Calculated properties

Formula; Space group; System; Theory; Remark; Lattice thermal conductivity perpendicular to the c axis at 300 K [W m-1 K-1]; κL ∥ c at 300 K [W m-1 K-1]
4H-silicon carbide; P63mc, hexagonal; Zn at the Si position, 4H, Si(h) site, neutral charge state, 2 unpaired electrons, defect concentration 1×10²⁰ cm⁻³; HSE06 (partly with r2SCAN force constants) + T-matrix and Boltzmann transport; "the same calculation in r2SCAN missed its lab check; leaves out scattering by the defect's spin or reorientation; rough, as its electronic state depends on the k-points"; 175; 157